Calculated properties

Within scalar-relativistic CCSD(T), a two-atom system of uncharged C and Pt in free space (lowest electronic state found, classical scattering by the repulsive part of the potential, by centre-of-mass energy) (remark: not checked against measurements) is found to have a momentum-transfer cross section (at 100 eV) of 2.57 Å², a momentum-transfer cross section (at 300 eV) of 1.62 Å², a momentum-transfer cross section (at 1000 eV) of 0.825 Å² and a momentum-transfer cross section (at 3000 eV) of 0.386 Å².
Within rev-vdW-DF2, the reaction CCHCHCCHC(C)O* → CCHCHCCHCC* + O* on Rh(211) (remark: this method missed its lab check) is found to have an activation barrier from the adsorbed reactant of 0.83 eV.